[DFT-PBE] La-Au-In compound La2Au2In (P4/mbm): ΔEf = -0.81 eV atom⁻¹
[DFT-PBE] LuNi2Ge2 (I4/mmm): theoretical Eg = 0.00 eV
[r2SCAN+rVV10] Cs4SrBi2 (P42/mcm): theoretical Eg = 0.51 eV
[a learned potential, on a structure that the potential relaxed and DFT didn't] Cs3Co2O5 (R32): MLIP-relaxed volume (no DFT relaxation) = 19.95 Å³/atom, formation energy from a machine-learning potential on its own relaxed structure without DFT relaxation = -1.388 eV atom⁻¹, ML-potential decomposition energy (negative if stable, structure relaxed by the potential and not by DFT) = 53 meV/atom
[r2SCAN+rVV10] GdYSe2S (Cmcm): volumetric mass density = 5.86 g/cm³, formation energy ΔEcp relative to the most competing phases = -13 meV/atom, energy of cohesion = 5.69 eV atom⁻¹
[DFT-r2SCAN] Na4MnO2Te2 (P42/mmc): net spin moment = 0.00 μB/atom
[r2SCAN+rVV10] PdSeS (Pc): volumetric mass density = 5.86 g/cm³, formation energy ΔEcp relative to the most competing phases = 13 meV/atom, energy of cohesion = 3.72 eV atom⁻¹
[r2SCAN+rVV10] RbAuBr3Cl (P21): ΔEf = -0.94 eV atom⁻¹